Simulation summary

hexagonal Si3N4 (10-10)/LiBr (100) interface | r2SCAN+rVV10 | work of separation 1.20 J m-2 | shortest interatomic distance across the interface 1.88 Å | interfacial dipole shift 1.02 eV